Calculated properties

r2SCAN meta-GGA run on N₄S₃Th₄ (Amm2) finished: crystal density = 8.21 g/cm^3, ΔE vs. competing phases = 93 meV atom⁻¹, crystal binding energy relative to isolated atoms = 6.76 eV per atom